formula & symmetry & functional & mean free-carrier plasma frequency ω$_{pl}$ [eV] \\
\hline
CClLa & C2/m, #12 & r2SCAN+rVV10, from the Fermi surface & 3.43 \\
BFe$_3$Si$_4$ & I4/mcm, #140 & r2SCAN, from the Fermi surface & 2.27 \\